At the HSE level, an isolated sheet of VBiBr6 (+3% uniaxial strain along a shortest lattice vector, other dimensions held) shows a calculated band-gap energy of 2.35 eV.

According to PET-MAD-S 1.6+D3(BJ) (machine-learned potential), Bi2ScSbTe6 [R3m] has a lowest zone-centre optic mode frequency (negative when imaginary) of 17.95 1/cm.

At the PET-OMat-S (machine-learned potential) level, Sc4InN5 [C2/m] (+1% uniaxial strain along [100]) shows a V/N of 11.9 Å³ per atom.

According to MACE-MPA-0 (machine-learned potential), 4H-germanium (+2.25% biaxial strain in the (10-10) plane) has a lowest zone-centre optic mode frequency (negative when imaginary) of 55.75 1/cm.